Compound  Space group  Method  C11 [GPa]  C12 [GPa]  C13 [GPa]  C22 [GPa]  C23 [GPa]  C33 [GPa]
PtAg5Zn6  Immm  r²SCAN  182  108  55.8  125  108  170